DFT results

crystal & system & theory & remark & Ni 2p3/2 chemical shift referenced to the substrate's own Ni 2p3/2 line [eV] \\
\hline
pristine (010) facet of Pnma NiSi (smallest lattice constant b) & surface Ni atom (bonded to 6 Si, and to Ti of the adsorbate; 1.5 Å below the adsorbate-free surface's top heavy atom; one of 2 alike) beside intact adsorbed TiI4, surface coverage 0.89 nm⁻² & PBEsol ΔSCF on r2SCAN+rVV10 geometries & its lab check passed, but had no case like this; the thin slab distorts; the surface is metastable, as it has a lower form; partly dissociated, with a bond stretched by over 18%; at best metastable, as a reacted form is lower & -0.40 \\